Task: estimate the r2SCAN on HSE06 geometries result for an Al–Sc defect pair (Al_Si–Sc_Si) in 4H-SiC (4H polytype, charge -1, spin 1/2, on the hexagonal site of Si and the quasi-cubic site of Si, about Cs symmetry, nucleus: Si with 4 C at 1.85 to 1.91 Å, 3.36 Å from the atom with the most spin, mean of 2 alike) (remark: the isotropic part lacks core polarization).
Answer: isotropic HFCC of ²⁹Si 1.73 MHz and anisotropic HF interaction constant b for ²⁹Si (defined by A∥ = a + 2b) -0.39 MHz